Simulation summary

When an O atom (neighbours Ga at 1.90 Å (which has 3 O), Zn at 1.95 Å (4 O), Zn at 2.00 Å (4 O), Zn at 2.05 Å (4 O); 2.84 Å from the defect) at an O vacancy (charge +1; the missing O was bonded to 1 Ga and 3 Zn; nearest metals Ga at 1.9 Å, Zn at 2.1 Å, Zn at 2.8 Å, Zn at 3.1 Å and Ga at 3.3 Å) in melt-quenched amorphous InGaZnO$_{4}$ (quench rate 3 K/ps) is calculated with LAK on r2SCAN geometries (remark: not checked against measurements; a learned potential made the glass; it may ionize in a larger cell; this form is never the stable one in HSE06), the contact hyperfine parameter for O-17 is -67.0 MHz, the ¹⁷O HFC tensor principal value of least magnitude is -55.3 MHz, the intermediate-magnitude principal value of the ¹⁷O hyperfine tensor is -55.5 MHz and the ¹⁷O hyperfine coupling A$_{zz}$ (largest-magnitude principal value) is -90.2 MHz.